Calculated properties

1. ordered Ba0.75Sr0.25 (space group #194): PBE+D3 formation energy per atom 0.00 eV atom⁻¹
2. AuCl, two-dimensional (2D) nanosheet: LDA ionization potential 5.58 eV
3. GaBNAs (space group #31): PBEsol formation energy per atom -0.30 eV atom⁻¹
4. ZrCaO2Se (space group #123): MACE-MPA-0 (machine-learned potential) bulk modulus 98 GPa
5. Ga3P2As (space group #44), at the lattice parameters of In3P2As: GFN1-xTB (tight binding) bulk modulus 28 GPa
6. CdI2, two-dimensional (2D) nanosheet, strained +1% along both in-plane axes: PBE total energy per atom referenced to zero strain 0.991 meV/atom, mean in-plane 2D stress (positive = tensile) 0.306 N/m
7. ordered Cd0.5Hg0.5S0.5Te0.5 (space group #156), (0001) in-plane biaxial strain of -0.5%: PBEsol strain perpendicular to the (0001) plane 0.404 %
8. SbBN2 (space group P-6m2): LDA density of states within about 0.2 eV of the Fermi energy 0.413 states/eV per atom
9. Pt4Ru (space group #139), (001) plane strained biaxially by +1.5%, remaining dimensions unchanged: PBE (remark: doubtful) density of states within about 0.2 eV of the Fermi energy 1.326 states/eV per atom, total energy per atom referenced to zero strain 11.84 meV/atom
10. Ba2TiPbO6 (space group Fm-3m): PBEsol static dielectric constant ε0 45.0
11. Cd2MgSe3 (space group #71): LDA theoretical energy gap 0.00 eV
12. Co2Fe2TmC (space group #35): PBE volume 12.1 A^3/atom